- gaseous FeS, name: iron monosulfide: ωB97X-D3(BJ) Fe-S distance 2.001 Å
- gaseous FeS⁺, sextet, cation of: iron monosulfide: ωB97X-D3(BJ) (remark: a ground state's spin is unsure) Fe-S distance 2.030 Å